DFT results

DFT-PBEsol gives La$_4$Si$_3$ [I$\bar{4}$3d] a bulk elastic modulus of 54 GPa.